{"formula": "Ti3SbN(130) slab", "sg": "Cmcm", "xc": "DFT-r2SCAN", "adsorption energy of H by r2SCAN [eV]": -1.279}
{"formula": "CuRhZr4(110) slab", "sg": "P4/mmm", "xc": "DFT-r2SCAN", "adsorption energy of H by r2SCAN [eV]": -1.001}